Computed values

Crystal; Symmetry; Case; Method; Result
B1 magnesium selenide; -; -; HSE12; "hole mass (harmonic mean over directions) 0.369 m_e; shear modulus (Hill average) 46.14 GPa; Young's modulus (Hill average) 112.7 GPa; elastic constant C11 126.5 GPa; elastic constant C12 37.61 GPa; elastic constant C44 47.28 GPa"
Sc5AsTe5(100) surface; C2/m; t_film = 12.0 Å; r²SCAN; surface energy 0.97 J/m2
Cu2BaSi; C2/m; -; GGA-PBEsol; density of states within about 0.4 eV of the Fermi level 0.439 states/eV per atom
Au7AgSn2Sb2; C2/m; Ge substituting for Sn, 1 in 8; HSE06; density of states within about 0.4 eV of the Fermi level 0.311 states/eV per atom
ZnHgSe2(110) surface; I-42d; t_film = 8.3 Å; HSE06; ionization potential 6.08 eV
Ga2SnBi2; I4/mmm; Sb substituting for Bi, 1 in 10; HSE12s; density of states within about 0.4 eV of the Fermi level 0.470 states/eV per atom
Nb5Ta2; I4/mmm; neutral tantalum vacancy defect (Vac_Ta), Nb-rich limit, 35-atom supercell; r²SCAN; formation energy 3.03 eV
CaC6; P63/mmc; neutral carbon vacancy defect (Vac_C), Ca-rich limit, 42-atom supercell; GGA-PBEsol; formation energy 3.85 eV
V11Fe; Immm; (001) surface, 18.6 Å film; r²SCAN; work function 4.87 eV
MgZr6Bi2; P31m; neutral Bi vacancy, 27-atom cell; r²SCAN; density of states within about 0.4 eV of the Fermi level 0.903 states/eV per atom
Ni7W; P-6m2; neutral nickel vacancy defect (Vac_Ni) (site 1 of 3), W-rich limit, 24-atom supercell; r²SCAN; formation energy 1.35 eV
W2Nb3TaC3; P3m1; neutral tantalum antisite on the tungsten site (Ta_W) (site 1 of 2), 36-atom cell, μi = μi(pure element); r²SCAN; formation energy -0.94 eV
SmLa3N4; Pm-3m; -; HISS; magnetic moment 0.62 μB/atom
VNbTa3(100) surface; C2/m; t_film = 6.6 Å; GGA-PBEsol; work function 3.85 eV
BiY6Se5; C2/m; -; GGA-PBEsol; elastic Debye temperature 276.1 K
Ca2AsH; P4/nmm; (100) surface, 4.4 Å film; HSE06; "distance between the film's outermost nuclei 4.559 Å; shortest distance between two atoms 2.321 Å"